Simulation summary

Within MACE-MPA-0 (machine-learned potential), Ru₂RhPt in P3m1 is found to have a formation energy from the elements of 0.0 eV atom⁻¹. Within DFT-PBE, KScSn₂O₆ in Pmm2 (biaxially strained by -1.5% in the (010) plane) is found to have a strain energy Es of 4.273 meV per atom and a mean biaxial stress (tension positive) of -3.045 GPa. rutile-type RhO₂ (+0.75% strain applied along the [110] axis) was studied in DFT-PBEsol, where its mean transverse normal strain equals -0.129 %. tetragonal BaO2 in I4/mmm was studied in DFT (r2SCAN), where its bulk modulus equals 77 GPa. In the lab, it shows a bulk modulus of 105 GPa.